First-principles data

With PBE0-D3(BJ), we obtain for the gas-phase reaction LaBr3 → LaBr2 + Br a length of the La-Br bond to the dissociating ligand before dissociation of 2.726 Å, a Wiberg-Mayer bond order to the leaving group (total) of 1.05, a relaxed force constant of the breaking bond of 140 N/m, a q_Bader(leaving ligand) in the reactant of -0.68 e and an electronic bond dissociation energy without fragment relaxation of 465 kJ mol⁻¹.